Calculated properties

1. a-SiO2 with an OH site density of 4.1 sites/nm², reaction C6H15OSi* + H* → C6H16OSi at a full inhibitor layer of butyl(dimethylamino)dimethylsilane (bound by SiMe2(nBu)(NMe2) + H* → SiC6H15* + C2H7N; 2.1 per nm²), 1.45 nm² supercell: r²SCAN+rVV10 (remark: one patch of a glass that a learned potential made; the slab has a lower form) d_O-Si (new bond, product state) 1.66 Å
2. clean Si(001)-2x1, rebonded SB-stepped, reaction H2O(g) → OH* + H* (dissociative adsorption) at the two atoms of the upper terrace's last dimer (bare Si and bare Si), 4.73 nm² surface cell: r²SCAN+rVV10 (remark: the steps were kept buckled, though a level form with spins is lower in some methods) r(O-Si), bond formed, in the product geometry 1.65 Å, r(H-Si), bond formed, in the product geometry 1.49 Å
3. hydrogen-terminated 4H-SiC(0001) surface with one H bonded to each topmost Si, reaction RuO4 → RuO3(H)* + O(H)* (in which its Ru-O bond parts, with what it took from the surface in brackets), 0.98 nm² supercell: r²SCAN+rVV10 (remark: a structure isn't fully relaxed; on the hexagonally stacked one of this polytype's two terraces) length of the new O-Si bond in the product (shorter of two) 1.63 Å, length of the new O-Si bond in the product (longer of two) 1.67 Å, length of the new O-H bond in the product (shorter of two) 0.96 Å, length of the new O-H bond in the product (longer of two) 0.97 Å